Computed values

[r2SCAN] ZnTiSb₂O₆ (Pm, #6): energy of formation = -2.0 eV per atom
[r2SCAN] LaCuAuSi₂ (I4̄m2, #119): bulk modulus = 116 GPa